First-principles data

Crystal; System; Method; Remark; E_seg relative to the slab center (negative favors segregation) [eV per Gd]
isolated slab with 6 metal-atom layers built from bulk ferroelectric Pca21 Hf₀.₅Zr₀.₅O₂ in the (010) orientation; polar axis c, Hf and Zr in alternate planes, 2×1 cell, bare, doped with 2 Gd for Hf and 1 O vacancy per 53 Å² cell, dopants in the second cation layer; r2SCAN+rVV10; "this method missed its lab check; includes a move of the O vacancy to the surface; the doped film is only metastable with the dopants in the middle; includes a rearrangement of a face with the dopants in the middle"; 0.076